DFT results

Calculations on the gas-phase oxygen transfer Ir(Me-amd)(CO)2 + N2O → IrO(Me-amd)(CO)2 + N2 (Me-amd: N,N'-dimethylacetamidinate) with PW6B95-D3(BJ)//ωB97X-D3(BJ) (remark: the same calculation in ωB97M-V missed its lab check on transition metals' reaction enthalpies) yield an enthalpy of reaction at 298 K of -2.1 kJ mol⁻¹. Calculations on the reaction C2* → 2 C* on Al-terminated D023-ZrAl3(110) with rev-vdW-DF2 (remark: not checked against measurements) yield a reaction energy with each species adsorbed separately of 0.29 eV.